Computed values

transition-state theory on HSE06-D3(BJ)//r²SCAN+rVV10 gives the reaction O-H* + TaCl5 → O-TaCl4* + HCl at a full inhibitor layer of (dimethylamino)trimethylsilane (bound by SiMe3(NMe2) + H* → SiC3H9* + C2H7N; 2.8 per nm²), less one molecule per cell, on a-SiO2 (4.1 OH/nm²) (1.45 nm² cell, gas at 10 Pa) (remark: not checked against measurements; one patch of a glass that a learned potential made; the slab has a lower form; with estimated vibrations) an Ea(from adsorbed state, 400 °C) in the Arrhenius rate law of 0.89 eV, a log10 of the rate constant from the adsorbed state in s⁻¹ at 400 °C of 6.5, a decadic logarithm of the reverse reaction rate constant, k in s⁻¹, at 400 °C of 8.4, an Ea,des of the gaseous product at 400 °C (Arrhenius) of 0.25 eV, a log10 k in s⁻¹ for the product desorption step at 400 °C of 12.3 and a log10 of the probability of reaction per gas-surface collision at 400 °C of -4.0.